| formula | space group | method | remark | result |
|---|---|---|---|---|
| spinel cadmium indate | Fd-3m, no. 227 | PBE0 | without LO-TO splitting | highest optical phonon frequency at Γ 612 1/cm |
| Rb2Mg2PBi | P4mm, no. 99 | HSE06 | - | calculated minimum vertical band gap 1.268 eV |
| Hf2VRh9 | P-3m1, no. 164 | r²SCAN | - | calculated density 12.73 g/cc; avg. NN distance r_NN 2.686 angstrom; cell parameter a 5.476 angstrom; c-axis lattice parameter 6.698 angstrom; average distance between V and its 12 nearest neighbours 2.702 angstrom; average distance between Hf and its 12 nearest neighbours 2.755 angstrom |
| Mg3PBrI2 | Pm, no. 6 | r²SCAN | - | calculated minimum vertical band gap 2.790 eV |